DFT results

[GGA-PBEsol] ScIn2Te4 (Imma): D(E) averaged from about 0.4 eV below to about 0.4 eV above EF = 0.400 states/eV per atom
[GGA-PBEsol] MnFe2Si (Fm-3m), Ag substituting for Si, 1 in 8: a-axis length = 5.550 Å, mean dopant-site bond length (CN = 8) = 2.538 Å, relative variation of the volume per atom = 1.631 %
[r²SCAN+rVV10] TeSe2 (C2/m), two-dimensional structure, layer count 3: ionization potential = 5.01 eV
[r²SCAN] intermetallic Ca2PdCuAl4(010) slab (Amm2), 6.2 Å thick film: D(E) averaged from about 0.2 eV below to about 0.2 eV above EF = 0.697 states/eV per atom